Calculated properties

ordered W$_{0.75}$Mo$_{0.25}$O$_{3}$ (space group No. 25) / HSE06@PBE / calculated band-gap energy 2.0 eV
SrCaNi8Sn4 (space group I422), +2.4% biaxial strain in the (110) plane, other dimensions held / TPSS / calculated band-gap energy 0.0 eV
C3H9Br2IO (space group C2/c) / GGA-PBEsol (remark: doubtful: the k-points may have missed a band edge, or a crossing of bands) / calculated band-gap energy 2.4 eV
ordered CdSnS$_{0.5}$Te$_{1.25}$Se$_{0.25}$ (space group No. 10), on the lattice of Pb4Sn4S2Te5Se / HSE / calculated band-gap energy 0.0 eV
ordered Hg$_{0.5}$Cd$_{0.5}$S$_{0.5}$Te$_{0.5}$ (space group No. 160), +2% biaxial strain in the (0001) plane, other dimensions held / r²SCAN / calculated band-gap energy 0.0 eV
Ni2In-type strontium fluoride, at 3 GPa / B3LYP / calculated band-gap energy 8.7 eV
WCoNiCu (space group Pmmm) / GGA-PBEsol / calculated band-gap energy 0.0 eV
RbScGaF$_{7}$ (space group No. 71) / r²SCAN / calculated band-gap energy 6.3 eV